r2SCAN run on SnAuAg6 (P-6m2) finished: real part ε_1 of the complex permittivity for 633 nm light = -19, absorptive part ε_2 of the complex permittivity for 633 nm light = 12
r2SCAN run on AgYOS (Pcca) finished: r2SCAN gap without SOC = 2.62 eV
r2SCAN+rVV10 run on C14H10N2OS (Pc) finished: NN H–O separation = 1.02 Å, NN C–H separation = 1.08 Å, NN C–N separation = 1.30 Å, NN C–O separation = 1.33 Å, minimum C–C interatomic distance = 1.38 Å, NN C–S separation = 1.73 Å
r2SCAN+rVV10 run on NbKS4 (C2/c) finished: average volume per atom = 26 Å³ per atom
r2SCAN run on Cu2SrBaGe2 (P-3m1) finished: barium electric field gradient (V_zz) = -12.8 ×10²¹ V/m², EFG asymmetry (Ba) = 0.00, size of the Ba NMR quadrupolar coupling C_Q = 72.9 MHz, highest Ba NQR frequency = 36.4 MHz, strontium electric field gradient (V_zz) = -3.46 ×10²¹ V/m², EFG asymmetry (Sr) = 0.00
r2SCAN+rVV10 run on C22H27CoO6Ti (P1) finished: titanium electric field gradient (V_zz) = -5.61 ×10²¹ V/m², EFG asymmetry (Ti) = 0.17, size of the Ti NMR quadrupolar coupling C_Q = 33.5 MHz, highest Ti NQR frequency = 7.16 MHz, cobalt electric field gradient (V_zz) = 0.67 ×10²¹ V/m², EFG asymmetry (Co) = 0.18
r2SCAN+U shifted to the HSE06 gap run on MnTiP2O8 (P21/m) finished: refractive index at 589 nm in a direction 35° from the a axis = 1.88, refractive index for 589 nm light polarised parallel to the b-axis = 1.91, n (λ = 589 nm, E at 35° to c) = 1.94
r2SCAN run on CrZnTlSe3 (P21/m) finished: thallium electric field gradient (V_zz) = 6.31 ×10²¹ V/m², EFG asymmetry (Tl) = 0.91, zinc electric field gradient (V_zz) = -2.00 ×10²¹ V/m², EFG asymmetry (Zn) = 0.79, size of the Zn NMR quadrupolar coupling C_Q = 5.90 MHz, highest Zn NQR frequency = 1.61 MHz
r2SCAN run on Y5Ge2O12 (C2/m) finished: average volume per atom = 13 Å³ per atom
r2SCAN+rVV10 run on Ba6SbTe2I3 (C2/m) finished: average volume per atom = 43 Å³ per atom
r2SCAN run on ZnAuIrTi (P4mm) finished: average Bader charge of Ti = 1.53 e, average Bader charge of Ir = -1.21 e, average Bader charge of Au = -0.85 e, average Bader charge of Zn = 0.52 e
r2SCAN+rVV10 run on CH4FrN3 (Pnma) finished: hole effective mass along the a axis = 2.1 m_0, m*_h,∥c = 3.9 m_0, effective hole mass parallel to b = 4.5 m_0
r2SCAN run on K3InV2O8 (P-3m1) finished: size of the V NMR quadrupolar coupling C_Q = 3.89 MHz, highest V NQR frequency = 0.833 MHz
r2SCAN+U run on NiCu2NaCl6 (P-1) finished: total magnetic moment per atom = 0.0 Bohr magnetons per atom
r2SCAN+U+rVV10 run on VUCl6 (C2/m) finished: conduction-band mass along the layers = 35 m_0, electron density-of-states effective mass = 18 m_0, effective density of states for electrons at T = 300 K = 2e+21 cm^-3, energy separation to the next conduction band of the same spin = 0.46 eV, hole effective mass m_p* = 35 m_0, hole mass m_h along the layers = 24 m_0
r2SCAN run on K2B4O5(OH)4·H2O (P-1) finished: elastic stiffness C11 = 59.9 GPa, elastic stiffness C12 = 22.9 GPa, elastic stiffness C13 = 24.7 GPa, elastic stiffness C22 = 56.0 GPa, elastic stiffness C23 = 19.4 GPa, elastic stiffness C33 = 56.2 GPa
r2SCAN+U shifted to the HSE06 gap run on Fe3K4F12 (C2/m) finished: long-wavelength limit of the optical refractive index n_∞ = 1.52, high-frequency dielectric constant = 2.32, refractive index at a wavelength of 589 nm = 1.54, long-wavelength refractive-index anisotropy = 0.016, optical anisotropy Δn (589 nm) = 0.018, photon energy at which the direct absorption coefficient reaches 1 μm⁻¹ = 4.40 eV
r2SCAN run on Ag5Ni2La4 (P2/m) finished: La 5d PDOS at E_F (states/eV/La atom) = 1.15, La 4f PDOS at E_F (states/eV/La atom) = 0.11, Ni 3d PDOS at E_F (states/eV/Ni atom) = 0.39, Ag 4d PDOS at E_F (states/eV/Ag atom) = 0.043
r2SCAN run on Y2ScPt2 (P4/mbm) finished: ratio of absorption cross-section to particle volume for a small sphere suspended in water at wavelengths of 400 to 700 nm = 22 μm²/μm³, ratio of absorption cross-section to particle volume for a small sphere suspended in water at wavelengths of 700 to 1350 nm = 5.0 μm²/μm³
r2SCAN+rVV10 run on Ag4Sr2Sb3As (P-4m2) finished: maximum ρλ over the transport axes = 110 ×10⁻¹⁶ Ω m²
r2SCAN run on ScLa2S3 (P-3m1) finished: normalized first moment of the occupied S 3p projected density of states about E_F = -4.87 eV
r2SCAN+rVV10 run on IrAsBr2 (P3m1) finished: calculated energy gap = 1.6 eV
r2SCAN run on ScFeCo2Sb2 (Pmn21) finished: average Bader charge of Sc = 1.51 e, average Bader charge of Fe = 0.51 e, average Bader charge of Co = -0.64 e, average Bader charge of Sb = -0.37 e
HSE06 run on PrPmO4 (Cm) (remark: 4f levels left out) finished: calculated energy gap = 5.2 eV
r2SCAN+rVV10 run on V2NpK3Se6 (C2/m) finished: vanadium electric field gradient (V_zz) = 2.37 ×10²¹ V/m², EFG asymmetry (V) = 0.16, size of the V NMR quadrupolar coupling C_Q = 2.98 MHz, highest V NQR frequency = 0.636 MHz
r2SCAN+rVV10 run on PaPdCsSe3 (P21/m) finished: average Bader charge of Cs = 0.79 e, average Bader charge of Pd = -0.12 e, average Bader charge of Pa = 2.07 e, average Bader charge of Se = -0.91 e
r2SCAN run on Zn17Yb2 (R-3m) finished: ε″ (interband, 3 eV) = 17, ε″ (interband, 5 eV) = 4.5
r2SCAN run on MgSc3O (Cm) finished: Drude plasma energy ħΩ_p = 1.68 eV, Fermi velocity v_F (rms) = 1.84 ×10⁵ m/s, ρλ = 34.1 ×10⁻¹⁶ Ω m², lowest free-carrier plasma energy = 1.41 eV, maximum plasma frequency = 2.03 eV, ρλ along the most favorable axis = 24.6 ×10⁻¹⁶ Ω m²
r2SCAN run on CuSi2P3 (Cc) finished: electron effective mass = 0.38 m_0
r2SCAN run on BeS (P63mc) finished: elastic stiffness C11 = 197 GPa, elastic stiffness C12 = 56.2 GPa, elastic stiffness C13 = 39.0 GPa, elastic stiffness C33 = 215 GPa, elastic stiffness C44 = 62.2 GPa
r2SCAN run on In9Au11 (C2/m) finished: mean Bader atomic volume of gold = 22.5 Å^3, mean Bader atomic volume of indium = 19.1 Å^3
r2SCAN run on IrTa3 (Pm-3n) finished: ε″ (interband, 0.5 eV) = 95, ε″ (interband, 0.75 eV) = 61, ε″ (interband, 1 eV) = 54, ε″ (interband, 1.25 eV) = 38, ε″ (interband, 1.5 eV) = 36, ε″ (interband, 2 eV) = 36